Computed values

With GGA-PBE, we obtain for neutral interstitial S (S_{i}) in SnPtSSe3 [P3m1] (24-atom supercell) a density of states within about 0.4 eV of the Fermi level of 0.175 states/eV per atom.
Calculations on AgAl3 [C2/m] with PBE+SOC yield a density of states within about 0.2 eV of the Fermi level of 0.349 states/eV per atom.
Calculations on the cubic InP(110) surface [F-43m] (film thickness 4.2 Å) with optB86b-vdW (remark: doubtful: it includes the strain energy of another functional's geometry) yield a surface energy of 0.6 J/m2. In the lab, it shows a surface energy of 0.86 J/m² (single crystal, (110) face, indentation bend fracture).
With DFT-LDA, we obtain for InGaSe2 [P-3m1] (remark: doubtful: the gap is so narrow that the bands may be inverted) a hole mass (harmonic mean over directions) of 0.079 m_e.